Computed values

compound	system	functional	result
Si(001)-(2×1):H surface, apart from the reacting sites	reaction BH2* + H* → BH* + H2(g) (elimination from an adsorbed fragment; the group's H leaves with the other site's H) at the two atoms of one dimer (Si-BH2 and Si-H), in-plane supercell area 2.36 nm²	r2SCAN+rVV10	H-H distance at the transition state (a bond that the reaction forms) 0.85 Å; B-H distance at the transition state (a bond that the reaction breaks) 1.79 Å; Si-H distance at the transition state (a bond that the reaction breaks) 2.13 Å; lower bound on the transition state's imaginary frequency 475 cm-1
otherwise unpassivated Si(001)-(2×1)	reaction H* + H* → H2(g) (recombinative desorption) at neighbouring atoms of two dimers in one row (Ge-H and Ge-H), in-plane supercell area 2.36 nm²	r2SCAN+rVV10	H-H distance at the transition state (a bond that the reaction forms) 0.92 Å; Ge-H distance at the transition state (a bond that the reaction breaks, shorter of two) 1.95 Å; Ge-H distance at the transition state (a bond that the reaction breaks, longer of two) 1.95 Å; lower bound on the transition state's imaginary frequency 188 cm-1